First-principles data

r2SCAN ΔSCF on HSE06 geometries gives a Si atom (bonded to 4 O at 1.59 to 1.66 Å; 2.4 Å from the defect's centre; 3.1 Å into the amorphous SiO2 from the interface at the C face (000-1) of 4H-SiC) at an O vacancy (charge +1; spin moment 1 μB; 5.4 Å into the amorphous SiO2 from the interface at the C face (000-1) of 4H-SiC) in a stack of SiO₂ (nitrided) on SiC (4H polytype, polar planes) (remark: atoms' shifts narrowly missed their lab check; one small model of the interface; the mean of any spin-split line; the carrier is trapped on other atoms nearby; the frozen core made Si's shifts 12% too large in test molecules; includes this model's interface dipole) a core-level Si 2p binding-energy shift (relative to the mean line inside the 4H-SiC without the defect) of 2.70 eV.
PBEsol on r2SCAN geometries gives vacancy-mediated Sn diffusion in Ti₃SiC₂ in P6₃/mmc (Si-site substitutional–vacancy pair, vacancy also on the Si site) (remark: the same calculation in r2SCAN missed its lab check) an activation energy of diffusion at a fixed vacancy concentration of 0.87 eV.
LC-ωPBE-D3(BJ)/SMD//B3LYP-D4 with no outer waters predicts that the aqueous conversion of [Hf(C2O4)3(H2O)2]²⁻ (square antiprismatic, singlet, ligand bound by 6 carboxyl O) to [Hf(C2O4)3(H2O)]²⁻ (capped octahedral, singlet, ligand bound by 6 carboxyl O) (balanced by liquid water; ligand, in any protonation state: oxalate) (remark: not checked against measurements) has a standard Gibbs energy change at 25 °C of 6.2 kJ/mol.
PBEsol (partly with r2SCAN force constants) + T-matrix predicts that P on Se's site in zinc-blende ZnSe in F-43m (charge -1) (remark: not checked against measurements; the defect's scattering is probably a little low; a charged defect's resonance can depend on the cell's size) has a lowest resonant phonon-scattering frequency (sharp or broad, from the scattering phase shifts) of 2.8 THz.
HSE06 gives a complex of a Ga atom occupying an Al lattice site and an Y atom occupying an Al lattice site in α-Al₂O₃ (charge +1, spin 1/2, about C1 symmetry, nucleus: O with 4 Al at 1.87 to 2.02 Å, 2.43 Å from the atom with the most spin) a net p spin on the atom (in its PAW sphere) of 0.119 electrons.
PBEsol ΔSCF on r2SCAN geometries predicts that Si on Hf's site next to Ta on Hf's site in HfZrO4 in Pc (polar orthorhombic phase, Hf and Zr in alternate (001) planes, charge +1, atom: Ta with 7 O at 1.91 to 2.29 Å, part of the defect) (remark: such values missed their lab check, which had only other elements; the frozen core may make Ta's shifts 10 to 20% too large) has a core-level Ta 4f binding-energy shift (relative to Ta on Hf's site at charge +1) of -0.29 eV.
RPBE on r2SCAN geometries gives a Ge atom occupying a Si lattice site in Ti₅Si₃ in P6₃/mcm (remark: not checked against measurements) a solution energy (against bulk Ge and bulk Si) of 0.23 eV.
harmonic transition-state theory on RPBE//rev-vdW-DF2 predicts that the reaction Mo(N(CH3)2)4* → Mo(CH3NCH2)(N(CH3)2)3* + H* on Si-terminated tetragonal MoSi2(112) precovered with 19.4 Mo per nm² (in-plane cell area 1.65 nm²) (remark: may be too fast, as any rise to the separated fragments isn't counted) has a log10 of the forward rate constant in s⁻¹ (200 °C) of 8.9, a log10 of the forward rate constant in s⁻¹ (300 °C) of 9.6, a log10 of the forward rate constant in s⁻¹ (400 °C) of 10.1 and a log10 of the reaction probability per collision from the gas (300 °C) of 0.0.
r2SCAN+rVV10 predicts that the TiN/o-HfO₂/TiN stack in short circuit ((001)-oriented Pca2_1 film, Ti-terminated (111) electrodes) (8 cation planes thick, rock-salt TiN strained to fit the film, abrupt single-domain model, polarization counted from cubic fluorite, with 1/2 F added for each outermost cation at its top interface, polarized toward the top interface) (remark: not checked against measurements; includes any change in the interface's reconstruction) has an energy change from the stoichiometric interface (relative to F2 at 0 K, uncorrected) of -5.15 eV per F added.
rev-vdW-DF2 gives the band of the up-and-down vibration of H bonded to three Mo (mixed with the in-plane vibration of H bonded to three Mo; one mode per cell) at the reacting site before the step F* + H* → HF (earlier: HF dissociates at a bond to H) on clean Mo(110) surface (in-plane cell area of 1.1 nm²) (remark: not checked against measurements) an infrared intensity (per cell, field normal to the surface) of 0.6 km/mol.
LAK on r2SCAN geometries predicts that an In atom (bonded to 5 O; 3.12 Å from the defect) at interstitial H (charge -1; as a hydroxyl; nearest metals Ga at 2.6 Å, Ga at 2.7 Å, Ga at 2.8 Å, Ga at 2.9 Å and Ga at 3.0 Å) in amorphous In-Ga oxide (In:Ga = 1:5) (remark: such values missed their lab check, which had only other elements; a learned potential made the glass; metals trap two of the electrons, and in HSE06 such forms are almost never as stable as charge +1; includes a lasting rearrangement of the glass) has a quadrupole coupling C_Q of ¹¹⁵In of -149 MHz.
r2SCAN+rVV10 predicts that the reaction Si-H + HBr → Si-Br + H2 of one molecule with one Si-H bond in hydrogenated amorphous silicon (a-Si:H) containing 10% hydrogen (H₁₂Si₁₀₈ supercell) (single 1.49 Å Si–H bond, a low-TS choice, attacked Si with r(Si–H) = 1.49 Å and r(Si–Si) = 2.32, 2.32, 2.35 Å, leaving H linked to 1 Si) (remark: barely checked against measurements; a learned potential made the glass; other bonds change too; probably about 0.2 eV too low, to judge by coupled cluster on molecules; the highest of 3 saddles; a higher saddle may lie on the way) has an activation barrier (from the molecule's lowest state beside the bond) of 0.17 eV.
harmonic transition-state theory on rev-vdW-DF2 gives the reaction Ni(iPr-amd)2* → Ni(iPr-amd)* + iPr-amd* on Al-terminated NiAl(100) (iPr-amd: N,N'-diisopropylacetamidinate) (remark: this method missed its lab check on barriers; an adsorbed state has a lower form, perhaps behind a barrier; the path may rise further; only an estimate, as no saddle converged) a log10 of the forward rate constant in s⁻¹ (200 °C) of 8.6, a log10 of the forward rate constant in s⁻¹ (300 °C) of 9.2 and a log10 of the forward rate constant in s⁻¹ (400 °C) of 9.6.
r2SCAN+rVV10 gives the reaction Cu* + PF3(g) → Cu(PF3)* at a top Cu atom (originally bonded to 4 Cl) on CuCl₂(001) slab (surface area of 1.67 nm² per cell) (remark: not checked against measurements; a lower magnetic state may exist; a state may be metastable) a reaction energy of the ligand's uptake of 0.34 eV.
rev-vdW-DF2 gives Al(CH₃)₃ adsorbed on the Al-terminated Al₃Ta(110) surface precovered with 17.2 Al atoms/nm² (in-plane cell area 1.4 nm²) a net Bader charge on the adsorbate of -0.15 e, a work function change on adsorption of 0.16 eV and a highest harmonic wavenumber of the adsorbate of 2997 cm-1.
r2SCAN on r2SCAN+rVV10 geometries gives the adsorbed product of the step O-H* + GaMe3 → O-GaMe2* + CH4 on wurtzite ZnO(10-10) hydroxylated to 3.0 terminal and 3.0 bridging OH plus 3.0 adsorbed H₂O per nm² (0.75 nm⁻² coverage) (remark: the product may have lower forms) a shift of the vacuum level by the adsorbate (relative to the adsorbate-free surface) of 0.06 eV.
HSE06 ΔSCF predicts that an O atom (bonded to 1 Si at 1.63 Å and 2 Al at 1.84 to 2.15 Å; 2.7 Å from the defect's centre; 0.3 Å into the amorphous SiO2 from the interface) at an O vacancy with added 2 H (charge 0; 1.3 Å into the amorphous Al2O3 from the interface) in a stack of amorphous Al₂O₃ on an amorphous SiO₂ substrate (remark: atoms' shifts narrowly missed their lab check; one small model of the interface) has a core-level O 1s binding-energy shift (relative to the same atom without the defect) of -0.30 eV.
r2SCAN gives a complex of a N atom occupying a C lattice site and a vacancy on the Si sublattice in β-SiC (energetically preferred configuration in each charge state) (remark: the spin is unsure; not checked against measurements) a lowest principal value of the elastic dipole (positive if it expands the crystal) (charge 0) of -3.5 eV, a middle principal value of the elastic dipole (positive if it expands the crystal) (charge 0) of -1.2 eV and a highest principal value of the elastic dipole (positive if it expands the crystal) (charge 0) of 6.9 eV.
optB86b-vdW on r2SCAN geometries predicts that Be migration by the interstitial mechanism in TaSi2 in P6222 (remark: not checked against measurements) has a migration barrier (along [100]) of 1.71 eV, a migration barrier (in all three dimensions) of 2.16 eV and a solution energy at the highest saddle (against bulk Be) of 3.40 eV.
r2SCAN on HSE06 geometries gives an Os atom occupying an Al lattice site in AlN (charge +2, spin 1/2, about Cs symmetry, nucleus: Al with 4 N at 1.87 to 1.95 Å, 3.25 Å from the atom with the most spin, mean of 2 alike) a quadrupole coupling eQVzz/h of ²⁷Al of 5.31 MHz and a net spin on the atom (in its Voronoi cell) of 0.006 electrons.
HSE06 predicts that an Ag atom occupying a Ga lattice site in CuAu-I ordered In₀.₅Ga₀.₅As in P-4m2 (total magnetization (μB): 1 for q = -1, 0 for q = -2) (remark: from an extrapolated curve; such barriers missed their lab check, and real ones can be far lower) has a classical capture barrier from the configuration-coordinate curves (hole capture at charge -2) of 0.48 eV.
PBEsol on rescaled r2SCAN geometries predicts that a suspended (10-10)-oriented film, 1.91 nm in thickness, of Re in P6₃/mmc (conduction along [0001] at 300 K, 16 layers of atoms, each face ending in Re and cut 0.80 Å above the layer beneath) (remark: not checked against measurements) has a ballistic conductance per width (Fermi level shifted by -0.2 eV) of 29.0 G₀/nm, a ballistic conductance per width (Fermi level shifted by -0.1 eV) of 28.2 G₀/nm, a ballistic conductance per width (Fermi level shifted by +0.1 eV) of 25.8 G₀/nm and a ballistic conductance per width (Fermi level shifted by +0.2 eV) of 25.7 G₀/nm.
r2SCAN+rVV10 predicts that the band of the symmetric P-H stretch of PH2 bonded to Si (one mode per cell) at the reacting site after the step PH3(g) → PH2* + H* (at the two atoms of one dimer (bare Si and bare Si)) on clean Si0.25Ge0.75(001)-2×1 (2.5 nm² cell) (remark: the product may have lower forms) has a harmonic wavenumber of 2348 cm-1, an anharmonic wavenumber (Morse estimate) of 2255 cm-1 and a harmonic wavenumber with D in place of H of 1684 cm-1.
rev-vdW-DF2 gives the reaction CH* → C* + H* on Al/Cu-terminated η2-CuAl(001) (axes b < c < a) a C-H distance in the transition state (breaking bond) of 1.81 Å, a magnitude of the transition state's imaginary frequency (rigid slab) of 1004 cm-1, a net Bader charge on the adsorbate in the transition state of -2.23 e and a zero-point correction to the forward barrier of -0.16 eV.
LAK on r2SCAN geometries gives an O atom (bonded to 2 In and 2 Zn at 1.98 to 2.15 Å) in amorphous indium zinc oxide with an atomic In:Zn ratio of 2:1 (defect-free, melt-quenched sample 4) (remark: such values missed their lab check; a learned potential made the glass) a quadrupole coupling C_Q of ¹⁷O of -1.65 MHz.
HSE06 on r2SCAN+rVV10 geometries gives vacancy-compensated Ca-doped Pca2₁ Hf₀.₅Zr₀.₅O₂, Ca on 6.25% of cation sites and vacancies on 3.12% of O sites (coherent with the (001) plane of the polar phase at 0% biaxial strain, in its own most stable orientation, one SQS supercell (Hf₁₅Zr₁₅Ca₂O₆₂)) (remark: not checked against measurements) a calculated band gap (counting any defect levels) of 5.1 eV.
LAK on r2SCAN geometries gives an O atom (bonded to 3 Ga; 3.61 Å from the defect) at interstitial H (charge +1; as a hydroxyl; nearest metals Ga at 2.4 Å, Ga at 2.4 Å, Ga at 2.7 Å, In at 3.1 Å and Ga at 3.1 Å) in amorphous multicomponent oxide with In, Ga and Zn cations in a mole ratio of 1:4:1 (remark: such values missed their lab check; a learned potential made the glass; the sign means little, as η is near 1) a quadrupole coupling C_Q of ¹⁷O of -3.15 MHz.
LAK on r2SCAN geometries gives α-Ga₂O₃ (R-3c) doped with F on 4.17% of the O sites (2.6×10²¹ cm⁻³) (periodic charge-neutral doping, pristine r2SCAN lattice constants, SOC not included) (remark: the same calculation in HSE06 missed its lab check) a Fermi level above the valence band edge of 5.477 eV, an optical effective mass of the electrons of 0.533 m_e and a unscreened plasma energy of 2.59 eV.
PBE0-D3(BJ)/SMD//B3LYP-D4 gives F⁻-assisted Si–Ge bond oxidation by H₂O₂ in water for the Si(GeH₃)₂(OH)-GeH₃ cluster model of SiGe (multi-step oxidation pathway, 3 extra explicit waters, 1 mol L⁻¹ pre-associated etchant) (remark: this method missed its lab check) a Gibbs energy of the reactant complex relative to the separated reactants (25 °C) of 3.6 kJ/mol, a Gibbs energy of the first transition state relative to the separated reactants (Si-O forms and H transfer, 25 °C) of 62.2 kJ/mol, a Gibbs energy of the intermediate relative to the separated reactants (adduct, 25 °C) of 51.2 kJ/mol, a Gibbs energy of the second transition state relative to the separated reactants (Ge-O forms, Si-Ge breaks, O-O breaks and H transfer, 25 °C) of 70.2 kJ/mol and a Gibbs energy of the product complex relative to the separated reactants (25 °C) of -414.1 kJ/mol.
transition-state theory on ωB97M-V//r2SCAN+rVV10 predicts that the reaction O-H* + O-VOCl2* → (O)2VOCl* + HCl (later ligand exchange; following O-H* + VOCl3 → O-VOCl2* + HCl; the grafted V is bonded to one O of the surface) on a-SiO₂ surface, OH coverage 4.1 nm⁻² (A = 1.45 nm² per surface cell) (remark: r2SCAN+rVV10 missed its lab check on barriers; one patch of a glass that a learned potential made) has a log10 of the rate constant of crossing the barrier in s⁻¹ (from the start of the path, 100 °C) of 2.2, a log10 of the rate constant of crossing the barrier in s⁻¹ (from the start of the path, 200 °C) of 4.2, a log10 of the rate constant of crossing the barrier in s⁻¹ (from the start of the path, 300 °C) of 5.4 and a log10 of the rate constant of crossing the barrier in s⁻¹ (from the start of the path, 400 °C) of 6.3.
BEEF-vdW on rev-vdW-DF2 geometries gives an ordered monolayer of the thiol C10H5F17S (R-SH → RS* + ½ H2, R = 1H,1H,2H,2H-perfluorodecyl) on unmodified TiC (100) surface (grafting density 3.57 molecules/nm², 2 per simulation cell) (remark: this kind of calculation missed its lab check; such changes were mostly too negative) a change in work function on coating of 0.01 eV.
r2SCAN+rVV10 gives the band of the bend of CH bonded to two C and Co (mixed with the C-C stretch of CH bonded to two C and Co; the 4th highest in wavenumber of 6 such; 2 modes per cell) at the reacting site after the step CoCp(CO)2 → Co(C5H5)(CO)* + CO* on clean Ir(111) surface (in-plane cell area of 1.0 nm²) (remark: such values missed their lab check in r2SCAN+rVV10; the product may have lower forms) a harmonic wavenumber (intensity-weighted mean) of 1017 cm-1 and a harmonic wavenumber with D in place of H of 778 cm-1.